Computed values

| Compound | Case | Method | Remark | ⁷¹Ga NMR quadrupolar coupling parameter C_Q [MHz] | η (EFG) |
|---|---|---|---|---|---|
| a-InGaZnO4 | Ga atom (bonded to 4 O; 2.57 Å from the defect) at an O vacancy (charge +2; the missing O was bonded to 2 Ga and 1 Zn; nearest metals Zn at 1.6 Å, Ga at 2.3 Å, Ga at 2.3 Å, Ga at 2.6 Å and Ga at 3.2 Å) | r2SCAN | such values missed their lab check; a learned potential made the glass | 26.0 | 0.21 |